Calculated properties

Calculations on an O vacancy (V<sub>O</sub>) in rock-salt MgO (net spin 1 μB at charge +1 and 0 μB at charge 0) with HSE06 + one-dimensional multiphonon theory (remark: other routes probably dominate; such values missed their lab check badly, and real capture can be far faster) yield a direct multiphonon-emission cross section for conduction-band electron capture at 300 K, q = +1 of 5.2e-17 cm², a direct multiphonon-emission cross section for conduction-band electron capture at 150 K, q = +1 of 5e-17 cm², a direct multiphonon-emission cross section for conduction-band electron capture at 450 K, q = +1 of 1.1e-16 cm², an electron capture coefficient C<sub>n</sub> at 300 K by direct multiphonon capture, initial charge state +1 of 1e-09 cm³/s and an apparent activation energy for thermally activated electron capture, from σ<sub>n</sub>(T) near 300 K, capture at charge +1 of 0.03 eV. With HSE06 + one-dimensional multiphonon theory, we obtain for a vacancy of Ti in anatase TiO2 (space group I41/amd) (net spin 2 μB at charge 0 and 1 μB at charge -1, in a metastable form at charge -1) (remark: one charge is never the lowest (negative U); from an extrapolated curve; such values missed their lab check badly, and real capture can be far faster) a direct multiphonon-emission cross section for conduction-band electron capture at 300 K, q = 0 of 5.2e-16 cm², a direct multiphonon-emission cross section for conduction-band electron capture at 150 K, q = 0 of 6.6e-16 cm², a direct multiphonon-emission cross section for conduction-band electron capture at 450 K, q = 0 of 4.3e-16 cm², an electron capture coefficient C<sub>n</sub> at 300 K by direct multiphonon capture, initial charge state 0 of 6.6e-09 cm³/s and an apparent activation energy for thermally activated electron capture, from σ<sub>n</sub>(T) near 300 K, capture at charge 0 of -0.01 eV. With HSE06 + one-dimensional multiphonon theory, we obtain for a Mg-for-Al substitution (Mg<sub>Al</sub>) in α-Al<sub>2</sub>O<sub>3</sub> (net spin 1 μB at charge 0 and 0 μB at charge -1) (remark: from an extrapolated curve; near or past the s-wave limit, so it only shows fast capture; such values missed their lab check badly, and real capture can be far faster) a hole capture cross-section σ<sub>p</sub> at 300 K via direct multiphonon emission, defect charge q = -1 before capture of 5e-14 cm², a hole capture cross-section σ<sub>p</sub> at 150 K via direct multiphonon emission, defect charge q = -1 before capture of 9.2e-14 cm², a hole capture cross-section σ<sub>p</sub> at 450 K via direct multiphonon emission, defect charge q = -1 before capture of 3.8e-14 cm², a nonradiative hole capture coefficient at 300 K, direct multiphonon emission, for a centre initially in charge state -1 of 4e-07 cm³/s and an apparent activation energy E<sub>σ</sub> for hole capture at charge -1, from the cross-section near 300 K of -0.02 eV. Calculations on a Sb substitutional paired with a C substitutional (Sb<sub>Si</sub>–C<sub>Si</sub>) in diamond cubic Si (space group #227) (net spin 0 μB at charge +1 and 1 μB at charge 0) with DD-r2SCAN + one-dimensional multiphonon theory with HSE06 coupling (remark: the pair isn't bound at some charges; from an extrapolated curve; near or past the s-wave limit, so it only shows fast capture; such values missed their lab check badly, and real capture can be far faster) yield a direct multiphonon-emission cross section for conduction-band electron capture at 300 K, q = +1 of 1.7e-12 cm². Calculations on a Rh-for-Hf substitution (Rh<sub>Hf</sub>) in ordered Hf<sub>0.5</sub>Zr<sub>0.5</sub>O<sub>2</sub> (space group #7) (net spin 1 μB at charge -4 and 0 μB at charge -5, in a metastable form at charge -4) with HSE06 + one-dimensional multiphonon theory (remark: it has rearranged away from the named sites; one charge is never the lowest (negative U); the repulsion is overstated; such values missed their lab check badly, and real capture can be far faster) yield a direct multiphonon-emission cross section for conduction-band electron capture at 300 K, q = -4 of 1.8e-21 cm², a direct multiphonon-emission cross section for conduction-band electron capture at 150 K, q = -4 of 2.8e-23 cm², a direct multiphonon-emission cross section for conduction-band electron capture at 450 K, q = -4 of 1.2e-20 cm², an electron capture coefficient C<sub>n</sub> at 300 K by direct multiphonon capture, initial charge state -4 of 1.5e-14 cm³/s and an apparent activation energy for thermally activated electron capture, from σ<sub>n</sub>(T) near 300 K, capture at charge -4 of 0.13 eV. Calculations on a Si vacancy paired with a C-on-Si antisite defect (V<sub>Si</sub>–C<sub>Si</sub>) in 4H-CSi (on the hexagonal site of Si and the quasi-cubic site of Si, net spin 2 μB at charge -2 and 1 μB at charge -3) with DD-r2SCAN + one-dimensional multiphonon theory with HSE06 coupling (remark: the spin is unsure; from an extrapolated curve; such values missed their lab check badly, and real capture can be far faster) yield a direct multiphonon-emission cross section for conduction-band electron capture at 300 K, q = -2 of 1.5e-20 cm². With HSE06 + one-dimensional multiphonon theory, we obtain for interstitial Ni in monoclinic HfO2 (space group P21/c) (net spin 1 μB at charge -1 and 0 μB at charge -2) (remark: one charge is never the lowest (negative U); a lower electronic state was found; one vibration describes it poorly; such values missed their lab check badly, and real capture can be far faster) a direct multiphonon-emission cross section for conduction-band electron capture at 300 K, q = -1 of 2.8e-20 cm², a direct multiphonon-emission cross section for conduction-band electron capture at 150 K, q = -1 of 4.7e-24 cm², a direct multiphonon-emission cross section for conduction-band electron capture at 450 K, q = -1 of 8.5e-19 cm², an electron capture coefficient C<sub>n</sub> at 300 K by direct multiphonon capture, initial charge state -1 of 2.6e-13 cm³/s and an apparent activation energy for thermally activated electron capture, from σ<sub>n</sub>(T) near 300 K, capture at charge -1 of 0.25 eV. With r2SCAN + one-dimensional multiphonon theory with HSE06 coupling, we obtain for an O vacancy (V<sub>O</sub>) in cubic O<sub>3</sub>Sc<sub>2</sub> (space group #206) (net spin 0 μB at charge +2 and 1 μB at charge +1) (remark: other routes probably dominate; such values missed their lab check badly, and real capture can be far faster) a hole capture cross-section σ<sub>p</sub> at 300 K via direct multiphonon emission, defect charge q = +1 before capture of 1.3e-23 cm². Calculations on a Co-for-Sn substitution (Co<sub>Sn</sub>) in cassiterite (O<sub>2</sub>Sn) (net spin 1 μB at charge 0 and 2 μB at charge -1, in a metastable form at charge -1) with HISS + one-dimensional multiphonon theory with HSE06 coupling (remark: a lower electronic state was found; other routes probably dominate; such values missed their lab check badly, and real capture can be far faster) yield a hole capture cross-section σ<sub>p</sub> at 300 K via direct multiphonon emission, defect charge q = -1 before capture of 2.3e-19 cm². With HSE06 + one-dimensional multiphonon theory, we obtain for a Pd-for-Ga substitution (Pd<sub>Ga</sub>) in beta-Ga<sub>2</sub>O<sub>3</sub> (on the Ga site with 6 O neighbours at a mean 2.00 Å, net spin 0 μB at charge +1 and 1 μB at charge 0) (remark: from an extrapolated curve; other routes probably dominate; depends on where the coupling is taken; such values missed their lab check badly, and real capture can be far faster) a direct multiphonon-emission cross section for conduction-band electron capture at 300 K, q = +1 of 8.7e-16 cm², a direct multiphonon-emission cross section for conduction-band electron capture at 150 K, q = +1 of 1.4e-15 cm², a direct multiphonon-emission cross section for conduction-band electron capture at 450 K, q = +1 of 7.6e-16 cm², an electron capture coefficient C<sub>n</sub> at 300 K by direct multiphonon capture, initial charge state +1 of 2e-08 cm³/s and an apparent activation energy for thermally activated electron capture, from σ<sub>n</sub>(T) near 300 K, capture at charge +1 of -0.01 eV. Calculations on a P-for-Al substitution (P<sub>Al</sub>) in wurtzite AlN (net spin 0 μB at charge 0 and 1 μB at charge -1) with HISS + one-dimensional multiphonon theory with HSE06 coupling (remark: one charge is never the lowest (negative U); the carrier changes its orbital on the way; from an extrapolated curve; such values missed their lab check badly, and real capture can be far faster) yield a direct multiphonon-emission cross section for conduction-band electron capture at 300 K, q = 0 of 5.9e-16 cm². Calculations on a Ba-for-Zr substitution (Ba<sub>Zr</sub>) in monoclinic O<sub>2</sub>Zr (net spin 1 μB at charge -1 and 0 μB at charge -2) with HISS + one-dimensional multiphonon theory with HSE06 coupling (remark: one charge is never the lowest (negative U); such values missed their lab check badly, and real capture can be far faster) yield a direct multiphonon-emission cross section for conduction-band electron capture at 300 K, q = -1 of 1.6e-24 cm². With DD-r2SCAN + one-dimensional multiphonon theory with HSE06 coupling, we obtain for a H interstitial paired with an O vacancy (H<sub>i</sub>–V<sub>O</sub>) in quartz (O<sub>2</sub>Si) (space group #154) (net spin 0 μB at charge +1 and 1 μB at charge 0) (remark: one charge is never the lowest (negative U); one vibration describes it poorly; from an extrapolated curve; near or past the s-wave limit, so it only shows fast capture; such values missed their lab check badly, and real capture can be far faster) a direct multiphonon-emission cross section for conduction-band electron capture at 300 K, q = +1 of 4.2e-13 cm². Calculations on As on O's site in wurtzite ZnO (space group P63mc) (net spin 0 μB at charge +3 and 1 μB at charge +2) with r2SCAN + one-dimensional multiphonon theory with HSE06 coupling (remark: it has rearranged away from the named sites; the same atoms are lower as another defect; a lower electronic state was found; one charge is never the lowest (negative U); one vibration describes it poorly; from an extrapolated curve; other routes probably dominate; such values missed their lab check badly, and real capture can be far faster) yield a direct multiphonon-emission cross section for conduction-band electron capture at 300 K, q = +3 of 2.3e-16 cm². With HSE06 + one-dimensional multiphonon theory, we obtain for an Os-for-In substitution (Os<sub>In</sub>) in c-In<sub>2</sub>O<sub>3</sub> (on the In site with 6 O neighbours at a mean 2.19 Å, net spin 2 μB at charge +3 and 3 μB at charge +2, in a metastable form at charge +2) (remark: from an extrapolated curve; other routes probably dominate; such values missed their lab check badly, and real capture can be far faster) a direct multiphonon-emission cross section for conduction-band electron capture at 300 K, q = +3 of 1.6e-18 cm², a direct multiphonon-emission cross section for conduction-band electron capture at 150 K, q = +3 of 2.1e-18 cm², a direct multiphonon-emission cross section for conduction-band electron capture at 450 K, q = +3 of 1.4e-18 cm², an electron capture coefficient C<sub>n</sub> at 300 K by direct multiphonon capture, initial charge state +3 of 4.1e-11 cm³/s and an apparent activation energy for thermally activated electron capture, from σ<sub>n</sub>(T) near 300 K, capture at charge +3 of -0.01 eV. With HSE06 + one-dimensional multiphonon theory, we obtain for a H interstitial paired with a Ga-on-As antisite defect (H<sub>i</sub>–Ga<sub>As</sub>) in ZB AsGa (net spin 1 μB at charge 0 and 0 μB at charge -1) (remark: from an extrapolated curve; other routes probably dominate; such values missed their lab check badly, and real capture can be far faster) a hole capture cross-section σ<sub>p</sub> at 300 K via direct multiphonon emission, defect charge q = -1 before capture of 6.3e-15 cm², a hole capture cross-section σ<sub>p</sub> at 150 K via direct multiphonon emission, defect charge q = -1 before capture of 1.8e-15 cm², a hole capture cross-section σ<sub>p</sub> at 450 K via direct multiphonon emission, defect charge q = -1 before capture of 1.3e-14 cm², a nonradiative hole capture coefficient at 300 K, direct multiphonon emission, for a centre initially in charge state -1 of 9.7e-08 cm³/s and an apparent activation energy E<sub>σ</sub> for hole capture at charge -1, from the cross-section near 300 K of 0.05 eV. Calculations on Si on Ga's site next to interstitial F in InGaZnO4 (space group P2/m) (with its cations ordered, net spin 2 μB at charge +2 and 1 μB at charge +1) with HSE06 + one-dimensional multiphonon theory (remark: the same atoms are lower as another defect; the pair isn't bound at some charges; other routes probably dominate; such values missed their lab check badly, and real capture can be far faster) yield a hole capture cross-section σ<sub>p</sub> at 300 K via direct multiphonon emission, defect charge q = +1 before capture of 2.3e-23 cm², a hole capture cross-section σ<sub>p</sub> at 450 K via direct multiphonon emission, defect charge q = +1 before capture of 6e-22 cm², a nonradiative hole capture coefficient at 300 K, direct multiphonon emission, for a centre initially in charge state +1 of 1.9e-16 cm³/s and an apparent activation energy E<sub>σ</sub> for hole capture at charge +1, from the cross-section near 300 K of 0.24 eV. With DD-r2SCAN + one-dimensional multiphonon theory with HSE06 coupling, we obtain for a Cr-for-La substitution (Cr<sub>La</sub>) in A-type La<sub>2</sub>O<sub>3</sub> (net spin 4 μB at charge -1 and 5 μB at charge -2, in a metastable form at charge -1) (remark: one charge is never the lowest (negative U); the spin is unsure; from an extrapolated curve; such values missed their lab check badly, and real capture can be far faster) a direct multiphonon-emission cross section for conduction-band electron capture at 300 K, q = -1 of 1.2e-15 cm². Calculations on a Re-for-In substitution (Re<sub>In</sub>) in zinc-blende InP (net spin 2 μB at charge +2 and 1 μB at charge +1) with HSE06 + one-dimensional multiphonon theory (remark: other routes probably dominate; such values missed their lab check badly, and real capture can be far faster) yield a hole capture cross-section σ<sub>p</sub> at 300 K via direct multiphonon emission, defect charge q = +1 before capture of 4.6e-21 cm², a hole capture cross-section σ<sub>p</sub> at 150 K via direct multiphonon emission, defect charge q = +1 before capture of 1.4e-21 cm², a hole capture cross-section σ<sub>p</sub> at 450 K via direct multiphonon emission, defect charge q = +1 before capture of 7.4e-21 cm², a nonradiative hole capture coefficient at 300 K, direct multiphonon emission, for a centre initially in charge state +1 of 6.5e-14 cm³/s and an apparent activation energy E<sub>σ</sub> for hole capture at charge +1, from the cross-section near 300 K of 0.04 eV. With DD-r2SCAN + one-dimensional multiphonon theory with HSE06 coupling, we obtain for a H interstitial (H<sub>i</sub>) in 2H-S<sub>2</sub>W (net spin 1 μB at charge 0 and 0 μB at charge -1) (remark: from an extrapolated curve; such values missed their lab check badly, and real capture can be far faster) a direct multiphonon-emission cross section for conduction-band electron capture at 300 K, q = 0 of 6.1e-16 cm². Calculations on As on N's site next to a vacancy of N in wurtzite GaN (space group P63mc) (net spin 1 μB at charge +2 and 0 μB at charge +1) with DD-r2SCAN + one-dimensional multiphonon theory with HSE06 coupling (remark: one charge is never the lowest (negative U); from an extrapolated curve; such values missed their lab check badly, and real capture can be far faster) yield a hole capture cross-section σ<sub>p</sub> at 300 K via direct multiphonon emission, defect charge q = +1 before capture of 1.2e-16 cm². Calculations on C on Ge's site next to S on Ge's site in diamond-cubic Ge (space group Fd-3m) (net spin 1 μB at charge +1 and 0 μB at charge 0) with HSE06 + one-dimensional multiphonon theory (remark: other routes probably dominate; such values missed their lab check badly, and real capture can be far faster) yield a direct multiphonon-emission cross section for conduction-band electron capture at 300 K, q = +1 of 1.7e-19 cm², a direct multiphonon-emission cross section for conduction-band electron capture at 150 K, q = +1 of 2e-21 cm², a direct multiphonon-emission cross section for conduction-band electron capture at 450 K, q = +1 of 2.8e-18 cm², an electron capture coefficient C<sub>n</sub> at 300 K by direct multiphonon capture, initial charge state +1 of 4.3e-12 cm³/s and an apparent activation energy for thermally activated electron capture, from σ<sub>n</sub>(T) near 300 K, capture at charge +1 of 0.18 eV. With HSE06 + one-dimensional multiphonon theory, we obtain for a Co-for-Ge substitution (Co<sub>Ge</sub>) in rutile GeO<sub>2</sub> (net spin 0 μB at charge -1 and 1 μB at charge -2, in a metastable form at charge -2) (remark: a lower electronic state was found; a real capture probably passes through an excited state; such values missed their lab check badly, and real capture can be far faster) a direct multiphonon-emission cross section for conduction-band electron capture at 300 K, q = -1 of 9.4e-21 cm², a direct multiphonon-emission cross section for conduction-band electron capture at 150 K, q = -1 of 2.3e-22 cm², a direct multiphonon-emission cross section for conduction-band electron capture at 450 K, q = -1 of 1.1e-19 cm², an electron capture coefficient C<sub>n</sub> at 300 K by direct multiphonon capture, initial charge state -1 of 2.1e-13 cm³/s and an apparent activation energy for thermally activated electron capture, from σ<sub>n</sub>(T) near 300 K, capture at charge -1 of 0.16 eV. Calculations on Rh on Ga's site in zinc-blende GaP (space group F-43m) (net spin 0 μB at charge +2 and 1 μB at charge +1) with DD-r2SCAN + one-dimensional multiphonon theory with HSE06 coupling (remark: such values missed their lab check badly, and real capture can be far faster) yield a hole capture cross-section σ<sub>p</sub> at 300 K via direct multiphonon emission, defect charge q = +1 before capture of 8.1e-16 cm².